First-principles data

[r²SCAN+rVV10] chalcopyrite BeSiAs₂: bulk modulus = 86 GPa
[r²SCAN, from the Fermi surface] Mn2Al13 (P-1): direction-averaged plasma frequency = 3.25 eV